DFT results

1. Cu3VS4 [I-42m], Mo dopant on a vanadium site, on 1 of 4 sublattice sites: LDA (remark: doubtful: the moment doesn't fit the electron count, so bands are partly filled on this k-mesh) total spin magnetic moment of the cell 0.704 Bohr magnetons, largest on-site spin moment 0.274 Bohr magnetons
2. Ba2ZnNSb [P2_1/m]: MACE-MPA-0 (machine-learned potential) formation energy from the elements -0.73 eV/atom
3. LaRh2CoB [P4/mmm], neutral Rh-site vacancy, 30-atom simulation cell, with respect to the elemental phases: r²SCAN (remark: doubtful: it includes the strain energy of another functional's geometry) formation energy E_f 0.95 eV
4. Ca4Cu2S5O [C2/m]: MACE-MPA-0 (machine-learned potential) incompressibility 62 GPa